Calculated properties

Task: estimate the r²SCAN result for hydrogen interstitial in a-InGaZnO₄ (per-site values, averaged) (remark: a learned potential made the glass; not checked against measurements; the RPA puts such levels lower in energy; some of its traps are shallow in r2SCAN, and may ionise in a larger cell).
Answer: transition level below conduction band (+1/-1) -0.88 eV and transition level below conduction band (+1/-1, after any downhill hop at each charge) -0.89 eV